Formula; Symmetry; Case; Theory; Ionization potential [eV]
(110) CdSb₂ surface; Pna2₁; Cd termination above CdSb₂, from the bulk band edges; HSE06 hybrid DFT; 4.54